Computed values

adsorbate-free Mo (110) facet, surface Mo atom (bonded to H and 10 Mo, and to O of the adsorbate; 0.1 Å above the adsorbate-free surface's top heavy atom) beside reacted H2O (split into OH (on Mo) and H (on Mo)), coverage 0.89 per nm² by r2SCAN ΔSCF on r2SCAN+rVV10 geometries (remark: other products may be lower) -> Mo 3d5/2 core-level binding energy relative to EF (calibrated against one experimental peak) 227.91 eV, binding energy offset of the molybdenum 3d5/2 photoemission peak from the substrate's own peak 0.01 eV, Mo 3d5/2 core-level shift excluding final-state screening, relative to the same line of the substrate 0.18 eV, Mo 3d5/2 core-level shift from the substrate line (final-state part only) -0.17 eV